| compound | symmetry | case | method | remark | result |
|---|---|---|---|---|---|
| mercury(II) sulfide | P63mc | (0001) biaxial strain, ε = +0.75% | PET-MAD-S 1.6 (machine-learned potential) | - | ΔE vs. the undeformed cell 0.746 meV/atom; half-trace of the in-plane stress tensor (compression negative) 0.613 GPa |
| InBiSb4Se6Te3 | - | sheet, +2.4% biaxial strain in its plane | PET-MAD-S 1.6 (machine-learned potential) | - | ΔE vs. the undeformed cell 6.028 meV/atom; mean in-plane 2D stress (positive = tensile) 1.090 N/m |
| Ga2O3 | Pbcn | -1.2% biaxial strain in the (001) plane | GGA-PBEsol | - | ΔE vs. the undeformed cell 3.857 meV/atom; half-trace of the in-plane stress tensor (compression negative) -5.221 GPa |
| Ti2TaAl3 | Pmmm | (100) biaxial strain, ε = +2% | EAM (force field) | doubtful: it relaxed to a cell whose proportions differ from the given one's by over 8% | ΔE vs. the undeformed cell 6.974 meV/atom; half-trace of the in-plane stress tensor (compression negative) 3.026 GPa |
| tetragonal BaTiO3 | P4mm | -2% biaxial strain in the (110) plane | MACE-MPA-0+D3(BJ) (machine-learned potential) | - | ΔE vs. the undeformed cell 9.726 meV/atom; half-trace of the in-plane stress tensor (compression negative) -6.235 GPa |
| hafnium zirconate | Pc | (010) biaxial strain, ε = +0.75% | MACE-MPA-0 (machine-learned potential) | - | ΔE vs. the undeformed cell 1.768 meV/atom; half-trace of the in-plane stress tensor (compression negative) 3.268 GPa |
| willemite-II Si3N4 | I-43d | +1.5% uniaxial strain along [001] | GGA-PBE | - | ΔE vs. the undeformed cell 1.646 meV/atom; applied uniaxial stress (σ > 0 for tension) 3.633 GPa |
| Al2AsPO8 | P222 | -2.4% biaxial strain in the (100) plane, other dimensions held | SevenNet-0+D3(BJ) (machine-learned potential) | - | ΔE vs. the undeformed cell 5.729 meV/atom; half-trace of the in-plane stress tensor (compression negative) -2.797 GPa |
| Ga2NP | P3m1 | uniaxial [11-20] strain of -1.5% | GGA-PBE | - | ΔE vs. the undeformed cell 1.677 meV/atom; applied uniaxial stress (σ > 0 for tension) -2.300 GPa |
| BaSrZrSnO6 | F-43m | (001) in-plane biaxial strain of +2.4%, no out-of-plane cell relaxation | SevenNet-l3i5+D3(BJ) (machine-learned potential) | - | ΔE vs. the undeformed cell 18.32 meV/atom; half-trace of the in-plane stress tensor (compression negative) 7.979 GPa |
| Hf2SnSiO8 | I-4m2 | +4.5% biaxial strain in the (100) plane, other dimensions held | r2SCAN+D3(BJ)-ATM | - | ΔE vs. the undeformed cell 65.44 meV/atom; half-trace of the in-plane stress tensor (compression negative) 17.39 GPa |
| PtCd2Zn | P4/mmm | under uniaxial strain of +2% in the [001] direction, other dimensions fixed | SevenNet-l3i5 (machine-learned potential) | - | ΔE vs. the undeformed cell 3.373 meV/atom; applied uniaxial stress (σ > 0 for tension) 2.817 GPa |